Computed values

When GaBaN (No. 51) is calculated with r²SCAN+rVV10, the wavelength (dip in reflectance) is 440 nm and the reflectance (dip in reflectance) is 22 %.
When IrRh4Mn (No. 65) is calculated with r2SCAN, the wavelength (dip in reflectance) is 430 nm and the reflectance (dip in reflectance) is 71 %.
When Pd5AgSe8 (No. 216) is calculated with r2SCAN, the wavelength (dip in reflectance) is 500 nm and the reflectance (dip in reflectance) is 48 %.
We ran r2SCAN on Ru5Ta4Zr (No. 123) and found that its wavelength (dip in reflectance) is 700 nm and its reflectance (dip in reflectance) is 50 %.
When Ga9Co2La (No. 191) is calculated with r2SCAN, the wavelength (dip in reflectance) is 440 nm and the reflectance (dip in reflectance) is 54 %.
We ran r2SCAN on PtPd2Ti2 (No. 63) and found that its wavelength (dip in reflectance) is 740 nm and its reflectance (dip in reflectance) is 45 %.
We ran r2SCAN on HfTiCSe (P-6m2) and found that its wavelength (dip in reflectance) is 430 nm and its reflectance (dip in reflectance) is 29 %.
When PtNi2Mg8 (No. 12) is calculated with r2SCAN, the wavelength (dip in reflectance) is 660 nm and the reflectance (dip in reflectance) is 65 %.
When BiHgSb (No. 107) is calculated with r²SCAN+rVV10, the wavelength (dip in reflectance) is 400 nm and the reflectance (dip in reflectance) is 49 %.
We ran r2SCAN on In2Pd2Mg (No. 164) and found that its wavelength (dip in reflectance) is 620 nm and its reflectance (dip in reflectance) is 37 %.
When TlZnSm (No. 194) is calculated with r2SCAN, the wavelength (dip in reflectance) is 510 nm and the reflectance (dip in reflectance) is 44 %.
We ran r²SCAN+rVV10 on SnCuBaP (No. 129) and found that its wavelength (dip in reflectance) is 470 nm and its reflectance (dip in reflectance) is 31 %.
When Pt4Mg3B3 (No. 220) is calculated with r2SCAN, the wavelength (dip in reflectance) is 390 nm and the reflectance (dip in reflectance) is 44 %.
When Sc2NiPt3Ga2 (P3m1) is calculated with r2SCAN, the wavelength (dip in reflectance) is 470 nm and the reflectance (dip in reflectance) is 41 %.
When Al8Y3La (No. 160) is calculated with r2SCAN, the wavelength (dip in reflectance) is 400 nm and the reflectance (dip in reflectance) is 53 %.
We ran r2SCAN on LaMgPt2Ga2 (P-3m1) and found that its wavelength (dip in reflectance) is 460 nm and its reflectance (dip in reflectance) is 38 %.
When TiIr4Zn2Ga (P4/mmm) is calculated with r2SCAN, the wavelength (dip in reflectance) is 650 nm and the reflectance (dip in reflectance) is 46 %.
When Ga2Ag2Sc (No. 166) is calculated with r2SCAN, the wavelength (dip in reflectance) is 420 nm and the reflectance (dip in reflectance) is 48 %.
We ran r2SCAN on La2YAl3 (Cmmm) and found that its wavelength (dip in reflectance) is 540 nm and its reflectance (dip in reflectance) is 58 %.
We ran r2SCAN on ZrSc2YN4 (No. 10) and found that its wavelength (dip in reflectance) is 660 nm and its reflectance (dip in reflectance) is 1 %.
When Fe2TaTi3 (No. 123) is calculated with r2SCAN, the wavelength (dip in reflectance) is 440 nm and the reflectance (dip in reflectance) is 53 %.
When Sr2NiAuAs2 (P-6m2) is calculated with r2SCAN, the wavelength (dip in reflectance) is 650 nm and the reflectance (dip in reflectance) is 30 %.
When Ba4Mg3Al (P4/mmm) is calculated with r2SCAN, the wavelength (dip in reflectance) is 690 nm and the reflectance (dip in reflectance) is 48 %.
When In6AgSr2 (No. 164) is calculated with r2SCAN, the wavelength (dip in reflectance) is 430 nm and the reflectance (dip in reflectance) is 59 %.
We ran r2SCAN on ordered RuGe0.5Si0.5 (No. 123) and found that its wavelength (dip in reflectance) is 680 nm and its reflectance (dip in reflectance) is 41 %.
We ran r2SCAN on SrLaSn2 (P4/mmm) and found that its wavelength (dip in reflectance) is 500 nm and its reflectance (dip in reflectance) is 48 %.
We ran r2SCAN on In2Cu (No. 15) and found that its wavelength (dip in reflectance) is 690 nm and its reflectance (dip in reflectance) is 77 %.
We ran r²SCAN+rVV10 on 1T-TiSe2 (No. 164) and found that its wavelength (dip in reflectance) is 490 nm and its reflectance (dip in reflectance) is 24 %.
We ran r2SCAN on Co2TaTi3 (No. 123) and found that its wavelength (dip in reflectance) is 530 nm and its reflectance (dip in reflectance) is 51 %.
When Rh2RuTa (No. 123) is calculated with r2SCAN, the wavelength (dip in reflectance) is 700 nm and the reflectance (dip in reflectance) is 52 %.
When SnFe3Nb2 (No. 194) is calculated with r2SCAN, the wavelength (dip in reflectance) is 420 nm and the reflectance (dip in reflectance) is 49 %.
When Y2AuZn16 (R3m) is calculated with r2SCAN, the wavelength (dip in reflectance) is 630 nm and the reflectance (dip in reflectance) is 55 %.